First-principles data

r2SCAN+rVV10 gives one O2 molecule on a pristine isolated InSe monolayer (remark: the gas bonds to the opening on its way, and may stay there; the molecule can also react with the sheet) a zero-point correction to the energy relative to the free gas (at the transition state for passing through) of 0.015 eV.